Computed values

compound, system, method, remark, mean H-Au ICOHP (added H bonded to 2 Au) [eV], mean H-Au bond order ICOBI (added H bonded to 2 Au)
"gold (100) surface, bare before adsorption, with 3.0 × 10¹⁴ H atoms/cm² adsorbed", cell area 1.34 nm², r²SCAN+rVV10, from a provisional projection, -2.05, 0.29